First-principles data

[LAK] MoCu2Au2 [#164]: near-Fermi-level density of states (DOS, window half-width ≈ 0.2 eV) = 0.480 states/eV per atom
[OFR2] VIr2Zn [#123], +1% biaxial strain in the (001) plane: near-Fermi-level density of states (DOS, window half-width ≈ 0.2 eV) = 0.754 states/eV per atom, average electron speed at the Fermi level = 4.803 10⁵ m/s, strain energy per atom = 2.621 meV/atom, average of the two in-plane principal stresses (tension taken as positive) = 2.804 GPa